First-principles data

Compound	Case	Method	Result
YAG (Y$_3$Al$_5$O$_{12}$)	carbon interstitial defect	r²SCAN	Q$_{Bader}$(C), q = +4 2.34 e; Q$_{Bader}$(C), q = +2 1.11 e; Q$_{Bader}$(C), q = +1 0.37 e; Q$_{Bader}$(C), q = -1 -0.98 e; Q$_{Bader}$(C), q = -2 -1.53 e
beta-Ga$_2$O$_3$	carbon dopant on a gallium site, 4i site, CN = 4 (O), mean d = 1.85 Å	r²SCAN	Q$_{Bader}$(C), q = +1 2.34 e
MgAl$_2$O$_4$ spinel	carbon dopant on a magnesium site	r²SCAN	Q$_{Bader}$(C), q = +2 2.30 e; Q$_{Bader}$(C), q = 0 1.04 e; Q$_{Bader}$(C), q = -1 0.38 e; Q$_{Bader}$(C), q = -2 -0.36 e
hafnon (HfSiO$_4$)	carbon dopant on an oxygen site	r²SCAN	Q$_{Bader}$(C), q = +6 2.33 e; Q$_{Bader}$(C), q = +4 1.17 e; Q$_{Bader}$(C), q = 0 -1.38 e; Q$_{Bader}$(C), q = -1 -1.82 e; Q$_{Bader}$(C), q = -2 -2.22 e